DFT results

1. Ti2Nb in I4/mmm: r²SCAN average DOS within approximately ±0.2 eV of the Fermi level 1.652 states/eV per atom, mean Fermi velocity ⟨vF⟩ 2.831 10⁵ m/s, directionally averaged bare plasma frequency 5.117 eV, ab-plane unscreened plasma frequency 4.993 eV, Drude plasma energy ħω_p along the c axis 5.357 eV, orientationally averaged ρλ figure of merit 6.490 10⁻¹⁶ Ω m²